According to HSE06, the Mg-Mg pair (Mg_B–Mg_B) in h-boron nitride (P63/mmc, no. 194) (remark: Mg_B–Mg_B(+2) can rearrange into a lower defect; the host may rearrange around Mg_B–Mg_B(+2); the host may rearrange around Mg_B–Mg_B(+1); Mg_B–Mg_B can rearrange into a lower defect) has a transition level above valence band (+2/+1) of 0.03 eV and a transition level below conduction band (+2/+1) of 5.52 eV.
According to HSE06, a C-for-O substitution (C_O) in xenotime yttrium orthophosphate (remark: further charges may be stable) has a transition level above valence band (+4/+2) of 1.43 eV, a transition level below conduction band (+4/+2) of 6.40 eV, a transition level above valence band (+2/0) of 2.21 eV, a transition level below conduction band (+2/0) of 5.61 eV, a transition level above valence band (0/-1) of 4.14 eV and a transition level below conduction band (0/-1) of 3.69 eV.
At the HSE06 level, interstitial Ba in BaAg2O2 (I41/amd) (remark: further charges may be stable) shows a transition level above valence band (+2/+1) of 2.60 eV, a transition level below conduction band (+2/+1) of 0.46 eV, a transition level above valence band (+1/0) of 2.75 eV and a transition level below conduction band (+1/0) of 0.31 eV.
According to DD-RSH-CAM, Ga on the Ca site (Ga_Ca) in GaCa6N5 (P63/mcm, no. 193) has a transition level above valence band (+1/0) of 2.07 eV and a transition level below conduction band (+1/0) of 0.03 eV.
According to r2SCAN with HSE06 band edges, a N-for-Se substitution (N_Se) in Ga2Cu2SeS3 (C2, no. 5) has a transition level above valence band (0/-1) of 0.08 eV and a transition level below conduction band (0/-1) of 1.86 eV.
At the r2SCAN with HSE06 band edges level, a Sb-for-Al substitution (Sb_Al) in Al7BN8 (Cm, no. 8) (Wyckoff 4b, (x, y, z) = (0.34, 0.24, 0.17)) shows a transition level above valence band (+2/+1) of 2.77 eV, a transition level below conduction band (+2/+1) of 2.31 eV, a transition level above valence band (+1/0) of 2.97 eV, a transition level below conduction band (+1/0) of 2.12 eV, a transition level above valence band (0/-2) of 4.54 eV and a transition level below conduction band (0/-2) of 0.54 eV.
At the r2SCAN with HSE06 band edges level, an Al-for-Hf substitution (Al_Hf) in Hf3O3N2 (Cm, no. 8) (at (0.73, 0, 0.88), Wyckoff 2a) shows a transition level above valence band (0/-1) of 0.95 eV and a transition level below conduction band (0/-1) of 3.60 eV.
According to PBE0, the Sn-F pair (Sn_Hf–F_O) in monoclinic hafnia (P21/c, no. 14) has a transition level above valence band (+1/-1) of 4.54 eV.